PdRuSi2 in P21, (001) facet, 9.4 Å thin film by optB86b-vdW -> calculated Eg 0.0 eV